First-principles data

[PBEsol] Ta2NbN3 [Ima2] (remark: without LO-TO splitting): highest Γ-point phonon frequency = 701 cm⁻¹
[SevenNet-l3i5 (machine-learned potential)] Ga4PAsSb2 [R3m], at 1.5 GPa (remark: without LO-TO splitting): highest Γ-point phonon frequency = 338 cm⁻¹
[vdW-DF3-opt1] GaB2 [P6/mmm] (remark: without LO-TO splitting): highest Γ-point phonon frequency = 882 cm⁻¹
[LDA] SnGe2Si5 [Pmm2], -1.2% biaxial strain in the (100) plane (remark: without LO-TO splitting): highest Γ-point phonon frequency = 477 cm⁻¹